compound, space group, case, theory, result
S1 Si1, Pnma, (101) surface, r²SCAN+D4, workfunction 5.3 eV
Be4 Na1 Pt5, Pmmm, -, DFT-r2SCAN, shear modulus μ 36 GPa; Young's modulus 93 GPa
As1 Cu1 Ga2 Te2, I-4m2, -, perturbation theory (r²SCAN), ε∞ used in AMSET 12.3
Sc10In3Te3, P-62m, -, "r²SCAN+rVV10, from the Fermi surface", mean intraband plasma frequency 1.48 eV